gallium(III) antimonide in F-43m, CTB on (111), rotational twin | HSE06 on r²SCAN geometries | fault-induced potential step ΔV (electron potential energy), crossing towards the cation face: -0.008 eV